DFT results

Crystal	Symmetry	Case	Method	Formation enthalpy [eV]
ordered Cs0.5K0.5InI2	P2/m, No. 10	neutral Cs vacancy, 32-atom cell, from the pure elements	HSE06 hybrid DFT	3.20